PBE+D3(BJ) gives Cd₂PCl in No. 160 a ΔHf of -0.4 eV per atom.